gaseous CrCp(CO)2(NO), name: dicarbonyl(cyclopentadienyl)(nitrosyl)chromium by ωB97X-D3(BJ) → minimum center–ligand bond length r(Cr–C) 1.865 Å, longest Cr–C distance from the central atom to a ligand 2.198 Å, chromium–nitrogen distance 1.656 Å, θ(C–Cr–C) 92 °, θ_min(C–Cr–Cp) 120 °, maximum C–Cr–Cp_cent angle 121 °